According to harmonic transition-state theory on r2SCAN+rVV10//rev-vdW-DF2, the reaction Ru(EtCp)(dmpd)* → Ru(CH3C(CH)CHC(CH2)CH3)(EtCp)* + H* on Ru(0001) precovered with 1.3 (EtCp) per nm² (1.59 nm² cell, dmpd: 2,4-dimethylpentadienyl) (remark: the same calculation in rev-vdW-DF2 missed its lab check on clean surfaces' barriers; the barrier may be too high, as the path starts above the reactants' lowest state; any barrier to entering the layer is left out; may be too fast, as any rise to the separated fragments isn't counted) has a decadic logarithm of the reactive sticking coefficient at 300 °C in the absence of blocking by the layer of 0.0. According to harmonic transition-state theory on r2SCAN+rVV10//rev-vdW-DF2, *HCOOH → *HCOO + *H on Mo(110) predosed with oxygen to 10.7 atoms nm⁻² (supercell area of 1.12 nm²) (remark: the same calculation in rev-vdW-DF2 missed its lab check on clean surfaces' barriers; the layer has a lower arrangement that the search missed; counts from the reactant's rearranged layer; the top may be too high, as its layer is in a higher form than the reactant's; any barrier to entering the layer is left out) has a decadic logarithm of the reactive sticking coefficient at 300 °C in the absence of blocking by the layer of -1.2.